Computed values

Task: estimate the DFT-r2SCAN result for the (010) surface of Sr2YPaO6 (space group P21/c).
Answer: surface energy per unit area 1.20 J m-2

Q: What does r²SCAN+rVV10 give for a (10-10) slab of Bi3OTe3 (space group P63/m, no. 176)?
A: The surface energy per unit area is 0.41 J m-2.

Q: What does r²SCAN+U give for the (101) surface of Mn2CrSbO6 (space group P21/c)?
A: The surface energy per unit area is 1.22 J m-2.

Q: What does DFT-r2SCAN give for a (10-11) slab of Au3Pd8IrSb12 (space group P-31m, no. 162)?
A: The surface energy per unit area is 0.69 J m-2.

Q: What does DFT-r2SCAN give for the (10-13) surface of Ti3C (space group P-3m1)?
A: The surface energy per unit area is 2.14 J m-2.

Q: What does DFT-r2SCAN give for a (012) slab of NiTaP (space group Pnma, no. 62) (spin-restricted)?
A: The surface energy per unit area is 1.99 J m-2.

Q: What does r²SCAN+rVV10 give for a (211) slab of WLaB4 (space group Pbam, no. 55)?
A: The surface energy per unit area is 2.52 J m-2.

Task: estimate the DFT-r2SCAN result for a (10-10) slab of Ca3BaLi6P2N8 (space group P-3m1, no. 164) (remark: perhaps lowered by a distortion).
Answer: surface energy per unit area 0.91 J m-2

Q: What does DFT-r2SCAN give for a (120) slab of Zn3MgO4 (space group Pmn21, no. 31)?
A: The surface energy per unit area is 1.24 J m-2.

Task: estimate the DFT-r2SCAN result for a (11-1) slab of OsCoSiP7 (space group Pc, no. 7) (spin-restricted) (remark: may be polar).
Answer: surface energy per unit area 1.35 J m-2

Q: What does DFT-r2SCAN give for the (111) surface of Zn8Be8Ge15OsN32 (space group P-4) (remark: may be polar)?
A: The surface energy per unit area is 2.21 J m-2.

Task: estimate the DFT-r2SCAN result for a (10-2) slab of Mn4Lu4B13C3 (space group Pm, no. 6).
Answer: surface energy per unit area 2.57 J m-2

Q: What does DFT-r2SCAN give for a (110) slab of Ca2Sb (space group I4/mmm, no. 139)?
A: The surface energy per unit area is 0.61 J m-2.

Q: What does DFT-r2SCAN give for a (01-12) slab of Cr6CaTe13O36 (space group P3, no. 143) (remark: may be polar)?
A: The surface energy per unit area is 0.42 J m-2.

Q: What does r²SCAN+rVV10 give for a (13-41) slab of ZnCdS2 (space group R32, no. 155)?
A: The surface energy per unit area is 0.38 J m-2.

Task: estimate the DFT-r2SCAN result for a (110) slab of OsReWZr3Si3 (space group Pm, no. 6).
Answer: surface energy per unit area 2.68 J m-2